Computed values

carbon interstitial (C_i) in the vicinity of the SiO2–4H-SiC(11-20) interface, 1.3 Å into the amorphous SiO2 from interface 2, bonded to 1 C + 1 H + 1 O + 1 Si at charge +2, bonded to 1 O + 2 Si at charge -2 by HSE (remark: one site in one model; a metastable level; the defect moves or rebonds away from this site; this method missed its lab check) => Fermi level above the 4H-SiC VBM at which charge states +2 and +1 have equal formation energy 1.26 eV, thermodynamic charge-transition level ε(+2/+1) below the conduction-band minimum of 4H-SiC 1.88 eV, ε(+2/+1) − E_VBM, a-SiO2 3.39 eV, trap depth below the conduction band of amorphous SiO2, +2/+1 transition 4.08 eV, Fermi level above the 4H-SiC VBM at which charge states +1 and 0 have equal formation energy 0.29 eV, thermodynamic charge-transition level ε(+1/0) below the conduction-band minimum of 4H-SiC 2.85 eV